Computed values

Within r2SCAN+SOC, YZrCu2Ga2 in P-6m2 is found to have a calculated E_gap of 0.00 eV.

Ca₂VO₃ in Immm (+0.8% uniaxial strain along [010]) was studied in HISS, where its calculated E_gap equals 4.60 eV.

HfPt₂Ni in I4/mmm was studied in DFT-r2SCAN, where its calculated E_gap equals 0.00 eV.

Within mTASK, TiSn₃S₆Te₂ in P3m1 is found to have a calculated E_gap of 0.00 eV.

ruthenium tetracarbonyl in Ibam was studied in DD-RSH-CAM+SOC, where its calculated E_gap equals 4.14 eV.

Mg₂Hg₄SeS₅ in Cm was studied in evGW0@r2SCAN, where its calculated E_gap equals 1.61 eV.

Within r2SCAN+rVV10, HfNiCuIn in F4̄3m is found to have a calculated E_gap of 0.00 eV.

Within DFT (LDA), HfTaZnGa in I4̄m2 is found to have a calculated E_gap of 0.00 eV.

CoW in Pm-3m was studied in DFT-HSE06 (remark: not the ground state), where its calculated E_gap equals 0.00 eV.

ZrMoS₄ in Pmmn (+1.2% uniaxial strain along [100]) was studied in rVV10, where its calculated E_gap equals 0.00 eV.

Within DFT-HSE06, Cu2MgGeSSe3 in Cm (at 2 GPa) is found to have a calculated E_gap of 1.55 eV.

Within DFT (LDA), VFeCoGa in F4̄3m (+1.6% biaxial strain in the (001) plane) is found to have a calculated E_gap of 0.00 eV.